DFT results

NaBH4 (space group P42/nmc)
functional: GW (G0W0@r²SCAN)
calculated minimum direct band gap: 9.456 eV